First-principles data

AM05 run on ZrSi5N8 (I-4), neutral vacant nitrogen site (next to 3 Si), 28-atom cell finished: net spin magnetisation per cell = 0.998 μB, maximum local spin moment = 0.171 μB
r2SCAN+D4 run on TeSe5 (P1) finished: computed E_gap = 0.50 eV
MACE-MPA-0 (machine-learned potential) run on V2HfSi (Fm-3m) finished: enthalpy of formation = -0.17 eV/atom
LDA run on Sn2Si3Ge5 (Cm), gallium replacing silicon (site 2 of 3), 1 in 9 (remark: doubtful) finished: substitutional energy = -0.20 eV